Simulation summary

Formula & Space group & System & Functional & Remark & Result \\
\hline
bare ruthenium(0001) & - & reaction AlEt3 → AlC4H9* + C2H5* + H* (in which further bonds part too; AlEt3 = triethylaluminium), A = 1.01 nm² per cell & r2SCAN+rVV10 & not checked against measurements & E(adsorbed products) − E(separated reactants) -3.77 eV \\
antiparallel bilayer of WS2 on MoS2 midway between AbA BaB and AbA CbC stacking & - & sites listed from the bottom up, capitals for anions, layers strained to match, external perpendicular electric field D/ε_0, positive pointing up, clamped ions & rev-vdW-DF2 & not checked against measurements & energy relative to AbA BaB stacking at 2 V/nm 21.60 meV per unit cell \\
bare a-HfO$_{2}$ & - & MoO2Cl2 adsorbed, 1.19 nm² slab cell, gas phase at 10 Pa & transition-state theory on rev-vdW-DF2//r2SCAN+rVV10 & this method missed its lab check on desorption; one patch of a glass that a learned potential made & log10 of the equilibrium fractional coverage of the molecular (non-dissociated) precursor state at 250 °C, ignoring its reactions 0.0 \\
TiN(111) with a full monolayer of O at the next-layer N lattice sites and 1/3 ML H bonded to O & - & reaction Ru(tmm)(CO)3 → Ru(tmm)(CO)2* + CO (Ru(tmm)(CO)3 = tricarbonyl(trimethylenemethane)ruthenium) at a full inhibitor layer of trimethoxy(propyl)silane (bound by Si(nPr)(OMe)3 + H* → SiC5H13O2* + CH4O; 1.8 per nm²), 1.62 nm² slab cell, gas phase at 10 Pa & transition-state theory on optB88-vdW//r2SCAN+rVV10 & not checked against measurements; from a constrained structure, not a true saddle; the separated products may be too high; with estimated vibrations & common logarithm of the net per-site reaction rate in s⁻¹ at 150 °C, competition from other reactions ignored -17.4; common logarithm of the net per-site reaction rate in s⁻¹ at 250 °C, competition from other reactions ignored -14.1; common logarithm of the net per-site reaction rate in s⁻¹ at 350 °C, competition from other reactions ignored -11.8 \\
one added water molecule (whole or as two hydroxyls) in amorphous InGaZnO4 (cooled at 3 K/ps) & - & at a site beside a void where it rests at charge 0 as two hydroxyls, with O bonded to Ga at 1.92 Å, Zn at 1.96 Å, and O bonded to Ga at 1.92 Å, Zn at 2.06 Å, In at 2.28 Å & HISS & a learned potential made the glass; not checked against measurements, and a related check on crystals missed; one site in one model & reaction energy for dissociation of the molecule into two hydroxyls -1.17 eV \\
bare copper(111) & - & reaction [C5H7O2]* + Hf(NEtMe)4 → NEtMe* + [C5H7O2]Hf(NEtMe)3* (Hf(NEtMe)4 = tetrakis(ethylmethylamido)hafnium) at a full inhibitor layer of acetylacetone (enol) (bound by Hacac → C5H7O2* + ½ H2; 2.7 per nm²), less one molecule per cell,, 1.48 nm² slab cell, gas phase at 10 Pa & transition-state theory on rev-vdW-DF2//r2SCAN+rVV10 & not checked against measurements; a product has no bond to the surface, and might desorb; from a constrained structure, not a true saddle; with estimated vibrations & log10 of the reverse rate constant in s⁻¹ at 250 °C 2.3 \\
the reaction Mo(NH2)I2* → Mo(NH2)I* + I* on Mo/N-terminated β-Mo2N(001) & - & - & harmonic transition-state theory on RPBE//rev-vdW-DF2 & the program warned about an electronic state & log10 of the forward rate constant in s⁻¹ at 200 °C 11.3; log10 of the forward rate constant in s⁻¹ at 300 °C 11.5; log10 of the forward rate constant in s⁻¹ at 400 °C 11.6; log10 of the backward rate constant in site⁻¹ s⁻¹ at 300 °C and unit coverages 6.1 \\
clean GaAs(001)(2×4)-β2 & - & reaction CBr4(g) → CBr3* + Br* (dissociative adsorption; CBr3 goes to the As atom and Br to the Ga atom) at a threefold atom at the trench's edge and the dimer atom that it bears (bare Ga and bare As), A = 2.55 nm² per surface cell & r2SCAN+rVV10 & not checked against measurements & E$_{ads}$ before reaction (negative = bound) -0.76 eV; reaction energy relative to the separated reactants -2.55 eV \\
NO* → N* + O* on O-precovered Ir(111) (9.7 O atoms/nm²) & - & in-plane cell area 1.03 nm² & r2SCAN+rVV10//rev-vdW-DF2 & the same calculation in rev-vdW-DF2 missed its lab check on clean surfaces' barriers; the barrier may be too high, as the path starts above the reactants' lowest state; the layer rearranges into a higher form than its reference, and a lower one may exist; the search may have missed a lower arrangement of the layer & transition-state energy relative to that on the clean surface, both referenced to the gas phase 1.77 eV \\
3C-carborundum & - & Cl$_{\mathrm{C}}$ center, 3C polytype, charge +2, spin 1/2, about Td symmetry, nucleus: Si with 4 C at 1.87 to 1.90 Å, 3.13 Å from the atom with the most spin, mean of 12 alike & PBEsol on HSE06 geometries & the cell is far too small for this state; the isotropic part lacks core polarization & ²⁹Si isotropic hf coupling (A$_{xx}$ + A$_{yy}$ + A$_{zz}$)/3 -1.02 MHz; anisotropic ²⁹Si hyperfine constant b (A∥ = a + 2b) -0.67 MHz \\
fluorinated (0001)-oriented alpha-phase Al$_{2}$O$_{3}$, fluorine areal density 15.3×10¹⁴ cm⁻² & - & ligand transfer F* + BBr3 → Br* + BFBr2, which hands Br to a top Al atom (originally bonded to 3 O and 3 F), surface area of 1.37 nm² per cell & RPBE//r2SCAN+rVV10 & not checked against measurements; a surface atom is also pulled from its site; the product has a lower form & E$_{rxn}$, isolated reactants to isolated products 1.36 eV; energy to desorb the gaseous product -0.30 eV \\
Ti at the Σ13 symmetric tilt grain boundary of bcc Mo with boundary plane (510) and tilt axis [001] & - & area per solute atom of 0.76 nm² & DFT (r2SCAN) & this method missed its lab check & ΔE$_{seg}$ for the most stable segregation site, bulk Mo substitutional reference (negative = attractive) -0.11 eV \\
a-SiO$_{2}$ after densification & - & one H2 molecule, transition-state structure in the ring of 8 Si and 8 O forming one cell's limiting constriction, whose centre lies 1.92 Å from the nearest atom of the undistorted network, shortest contact 2.18 Å from guest H to host O & r2SCAN+rVV10 & the glass is a bond-switching model & net Bader charge on the molecule 0.00 e; length of the intramolecular bond (r$_{intra}$) 0.737 Å; maximum atomic displacement of the glass 1.01 Å; strain energy of the glass network 0.24 eV; residual strain energy E$_{strain}$ after removing the gas 0.08 eV \\
gaseous BH(OMe)⁻ & - & singlet, anion of: hydrido(methoxo)boron & ωB97X-D3(BJ) & - & B–H distance (center to ligand) 1.250 Å; B–O distance 1.402 Å; angle H-B-O 104 degrees \\
substitutional S on Si sites at the (101) twin boundary of MnP-type NiSi & - & solute at the most compressed Si site of the GB, 1 atom per 1.01 nm² & DFT (r2SCAN) & not checked against measurements & bulk-to-segregation-site energy difference for the solute, substitutional in bulk NiSi as reference (negative = exothermic segregation) -0.21 eV \\
bare Pt(111) slab & - & one impact of a neutral 4 eV Xe atom, θ$_{i}$ = 45° from the normal, impact parameters b$_{1}$ = 0.94 Å and b$_{2}$ = 1.90 Å (both top-layer Pt), T$_{s}$ = 0 K, depth = 0 at the topmost host atom, negative above & r2SCAN molecular dynamics & the total energy wasn't well conserved; one trajectory, not a mean & ΔPE at 461.1 fs 0.64 eV \\
β-Si$_{3}$N$_{4}$(0001) slab terminated by 6.0 NH$_{2}$ and 6.0 NH per square nanometer of surface & - & I atom (bonded to Si; accepting an H bond from N) of intact adsorbed SiH2I2, surface coverage 0.67 nm⁻² & HSE06 ΔSCF on r2SCAN+rVV10 geometries & not checked against measurements & I 3d5/2 core-electron binding energy shift (ΔCEBE) relative to I bound to Si in an isolated SiH$_{2}$I$_{2}$ molecule -4.08 eV \\
amorphous In-Ga-Zn oxide (In:Ga:Zn = 2:2:1) & - & O atom (bonded to 3 In and 1 Ga; 3.09 Å from the defect) at interstitial H (charge -1; as a hydroxyl; nearest metals Ga at 2.6 Å, In at 2.6 Å, Ga at 2.6 Å, In at 2.7 Å and Ga at 3.1 Å) & DFT (r2SCAN) & not checked against measurements; a learned potential made the glass; it may ionize in a larger cell; metals trap two of the electrons, and in HSE06 such forms are almost never as stable as charge +1; without the cell's charged background, about 0.2 eV higher per unit of positive charge; with the core hole its sign may differ & ΔE$_{B}$(O 1s, initial state) with respect to the pristine-film O average 0.81 eV; O 1s BE shift (initial state only, same atom, defective minus pristine) 0.03 eV \\
amorphous 10:1:1 indium-gallium-zinc oxide & - & O atom (bonded to 3 In; 3.95 Å from the defect) at interstitial H (charge -1; as a hydroxyl; nearest metals In at 2.6 Å, Ga at 2.7 Å, In at 2.7 Å, In at 2.7 Å and In at 2.8 Å) & DFT (r2SCAN) & not checked against measurements; a learned potential made the glass; it may ionize in a larger cell; metals trap two of the electrons, and in HSE06 such forms are almost never as stable as charge +1; without the cell's charged background, about 0.2 eV higher per unit of positive charge; with the core hole its sign may differ & ΔE$_{B}$(O 1s, initial state) with respect to the pristine-film O average -0.27 eV; O 1s BE shift (initial state only, same atom, defective minus pristine) 0.10 eV \\
tetragonal ZrO$_{2}$ (P42/nmc) whose O sites are 1.56% vacant, uncompensated & - & epitaxially constrained to the polar phase's -2% biaxially strained (111) plane, in its own most stable orientation, Zr$_{32}$O$_{63}$ cell & DFT (PBEsol) & not checked against measurements & pseudocubic short-axis length 5.049 Å; length of the middle pseudocubic axis 5.050 Å; longest pseudocubic lattice constant 5.184 Å \\
atomic Si adsorbed on Si-terminated C54-TiSi2(111) precovered with 8.8 Si per nm² & - & 1.36 nm² cell & r2SCAN+rVV10//rev-vdW-DF2 & the same calculation in rev-vdW-DF2 missed its lab check on clean surfaces; the surface itself rearranges & change in adsorption energy relative to the clean surface (positive = weaker binding) 0.46 eV \\
gaseous WI6 & - & name: tungsten hexaiodide & ωB97M-V without VV10//ωB97X-D3(BJ) & - & μ 0.03 D \\
gaseous BCl2(O2CH) & - & name: dichloro(formato)borane & binary-encounter-Bethe (BEB) theory on Hartree-Fock orbitals with an ωB97M-V threshold & not checked against measurements & total electron-impact ionization cross section at 12 eV 0.0511 Å²; total electron-impact ionization cross section at 15 eV 0.763 Å²; total electron-impact ionization cross section at 20 eV 2.95 Å²; total electron-impact ionization cross section at 30 eV 6.65 Å²; total electron-impact ionization cross section at 50 eV 10.2 Å²; total electron-impact ionization cross section at 70 eV 11.2 Å² \\
vacuum-separated Hf$_{0.5}$Zr$_{0.5}$O$_{2}$ (111) slab containing 5 cation planes and constructed from the non-centrosymmetric orthorhombic structure (space group Pca2_1) & - & c-axis polarization, alternating hafnium and zirconium planes, H$_{2}$O uptake of 4 per 45 Å² per side & r2SCAN+rVV10 & not checked against measurements & ratio of mid-film to bulk polar displacement along the bulk polar direction 74 %; magnitude of the cation off-centring relative to the anions, parallel to the surface, at the centre of the film 0.218 Å; polar displacement of cations relative to anions at the film center, toward the positive surface 0.061 Å \\
the gas-phase dissociative electron attachment e⁻ + CH2ClBr → CHClBr⁻ + H & - & - & PBE0-D3(BJ)//ωB97X-D3(BJ) & not checked against measurements & thermochemical threshold at 0 K 2.55 eV \\
isolated N⁰–Lu⁰ atom pair & - & state: lowest found, ratio: interaction energy / unscreened nuclear repulsion energy & scalar-relativistic r2SCAN & not checked against measurements & interatomic screening function at 0.2 Å separation 0.222; interatomic screening function at 0.25 Å separation 0.168; interatomic screening function at 0.3 Å separation 0.131; interatomic screening function at 0.35 Å separation 0.103; interatomic screening function at 0.4 Å separation 0.0809; interatomic screening function at 0.45 Å separation 0.0643 \\
CuAl & C2/m & substitutional H (H_Al) in the off-centre configuration, Al site, Wyckoff position 2d, β = 125° & LAK + defect scattering theory & not checked against measurements & direction-averaged residual resistivity per atomic percent in the dilute limit 6.74 μΩ cm per at.% \\
Rh adatom on free-standing 1H-MoS$_{2}$ monolayer with a θ = 21.8° 5-7 tilt GB featuring S-S bonds & - & - & RPBE on r2SCAN+rVV10 geometries & not checked against measurements; assumes that the spin changes freely; leaving the opening costs more & penetration barrier through the sheet from the most stable site 1.71 eV \\
ZrO$_{2}$, tetragonal, S.G. P42/nmc, 25% of cation sites occupied by Sn & - & zero pressure, one Zr$_{24}$Sn$_{8}$O$_{64}$ SQS & DFT (r2SCAN) & not checked against measurements; the tetragonal cell is distorted, and is tetragonal only on average & average high-frequency dielectric constant ε$_{∞}$ 4.85 \\
diamond cubic Si & Fd-3m & Se on Si's site next to interstitial Cl, charge +1, atom: Cl with 1 Si at 2.06 Å, part of the defect & r2SCAN ΔSCF & such values missed their lab check, which had only other elements; one k-point can split like atoms by about 0.3 eV & Cl 2p core-level binding energy shift relative to interstitial Cl in charge state +1 -1.25 eV; Cl 2p initial-state CLS vs. Cl_i (q = +1) -1.39 eV; final-state component of the Cl 2p CLS (vs. Cl_i with q = +1) 0.14 eV \\
Ti substituting for Al at the Σ3 (112)[1-10] symmetric tilt grain boundary in CsCl-type IrAl & - & one solute atom per 0.88 nm² & DFT (r2SCAN) & not checked against measurements & Rice-Wang strengthening energy per solute atom (positive = strengthening, negative = embrittling), solute in its most stable site on either fracture surface -0.27 eV; change in work of separation per unit area (solute at its most stable site on either fracture surface) -0.05 J/m2; E$_{seg}$^FS (substitutional in bulk IrAl → lowest-energy site on either fracture surface, negative = bound) -0.56 eV \\
flake-C13 adsorbed on Rh(111) & - & flake-C13: three fused rings of six bare carbon atoms, around one that they share & RPBE//rev-vdW-DF2 & the same calculation in rev-vdW-DF2 missed its lab check & E$_{f}$ (vs. CH$_{4}$(g), H$_{2}$(g)) 25.10 eV \\